| compound | symmetry | case | theory | remark | result |
|---|---|---|---|---|---|
| Li<sub>4</sub>Mg | C2/m, monoclinic | biaxially strained by -1.5% in the (001) plane | rev-vdW-DF2 | - | density of states within about 0.2 eV of the Fermi level 0.478 states/eV per atom; energy relative to the unstrained cell 1.023 meV/atom; mean in-plane stress, positive in tension -0.510 GPa |
| Pb<sub>2</sub>CoZnO<sub>4</sub> | P4/mmm, tetragonal | - | GGA-PBE | - | density of states within about 0.2 eV of the Fermi level 0.493 states/eV per atom; spin polarisation near the Fermi level -69.43 %; largest spin moment on one atom 1.884 μB |
| ThCo<sub>2</sub>Ge<sub>2</sub> | P4/nmm, tetragonal | non-spin-polarized | GGA-PBEsol | - | density of states within about 0.2 eV of the Fermi level 0.915 states/eV per atom; energy relative to the ferromagnetic start 1.28 meV per Co atom |
| In<sub>2</sub>GaSe<sub>4</sub> | - | freestanding sheet | PBE+D3(BJ) | - | density of states within about 0.2 eV of the Fermi level 0.420 states/eV per atom |
| CeSb | Fm-3m, cubic | - | GGA-PBEsol | doubtful | density of states within about 0.2 eV of the Fermi level 3.253 states/eV per atom; spin polarisation near the Fermi level 85.76 % |
| V<sub>4</sub>CN<sub>3</sub> | Pm-3m, cubic | -1.2% [001] uniaxial strain | GGA-PBEsol | - | density of states within about 0.2 eV of the Fermi level 0.709 states/eV per atom; uniaxial stress, positive in tension -9.013 GPa |
| Cu<sub>2</sub>PbPAs | P4mm, tetragonal | - | SCAN | - | density of states within about 0.2 eV of the Fermi level 0.351 states/eV per atom |
| Mo<sub>3</sub>Cr<sub>3</sub>Sn<sub>2</sub> | R32, rhombohedral | - | GGA-PBEsol | - | density of states within about 0.2 eV of the Fermi level 0.818 states/eV per atom |